Simulation summary

[vdW-DF2] HfI4 on bare θ-phase TaN(0001) terminating in Ta, coverage 1.12 per nm², intact (remark: partly dissociated, with a bond stretched by over 18%; the surface is metastable, as it has a lower form): shortest Hf_ads–Ta_surf bond distance = 2.85 Å